Computed values

CaAl2N2 (space group P63/mmc) / r²SCAN / magnetic moment 0.00 μB per atom